First-principles data

Compound	Space group	Theory	Remark	Computed band gap [eV]
WCu2Te4	I-42m, no. 121	an optimally tuned hybrid with spin-orbit coupling	-	0.99
scheelite-type sodium neodymium double tungstate	I-4, no. 82	hybrid DFT (HSE06)	4f levels left out	5.64